DFT results

Formula  Space group  System  Functional  net spin moment [μB/atom]  experimental value
PtFe  R-3m, no. 166  +4.5% [0001]/[1-100] shear strain  GGA-PBE  1.59  unstrained PtFe (L1_0, P4/mmm): saturation moment per atom = 1.7 μB (approximate value, magnetometry)
Sr2RuTaO6  P4/mmm, no. 123  -  AM05  0.10  -
Co6FeNi7  P4/mmm, no. 123  -  GGA-PBE  1.26  -
Pb2CoReO6  I4/m  -  GGA-PBE  0.21  -
MnFe2Ni9  Cmmm, no. 65  -1.5% isotropic strain within the (001) plane  GGA-PBE  1.20  -
CrTi2HfN4  P2/m, no. 10  (001) in-plane biaxial strain of +1.6%, no out-of-plane cell relaxation  DFT-LDA  0.13  -
Fe2Co3Pt  Cmmm, no. 65  -3% isotropic strain within the (001) plane  GGA-PBE  1.84  -
Co2RhNiP2  P-62m, no. 189  uniaxially strained by +2% along [0001], zero transverse strain  GGA-PBE  0.18  -
MgMn2Se4  Fd-3m, no. 227  FM  HSE03  0.57  -
VTiO3  Pm-3m, no. 221  at p = 4 GPa  GGA-PBEsol  0.60  -
WReS4  P-6m2, no. 187  -  GGA-PBE  0.03  -
Ni  Fm-3m  -  rSCAN  0.72  saturation moment per atom = 0.61 μB (fcc, 298 K)